First-principles data

r²SCAN run on amorphous In-Ga-Zn oxide (In:Ga:Zn = 2:1:2), Zn atom (bonded to 4 O; to 5 O without the defect; 2.23 Å from the defect) at an O vacancy (charge 0; the missing O was bonded to 2 In and 2 Zn; nearest metals Zn at 1.8 Å, In at 1.9 Å, Zn at 2.2 Å, In at 2.5 Å and In at 2.9 Å) (remark: such values missed their lab check; a learned potential made the glass; it may ionize in a larger cell) finished: C_Q(⁶⁷Zn) = 20.9 MHz, ηQ = 0.55
r2SCAN + Boltzmann transport with a constant relaxation time run on skutterudite BaPt4Ge12, r2SCAN structure (remark: this method missed its lab check on Hall coefficients for a constant mean free path) finished: ordinary low-field Hall coefficient RH at 295 K (negative for electrons) = 3.37 ×10⁻¹⁰ m³/C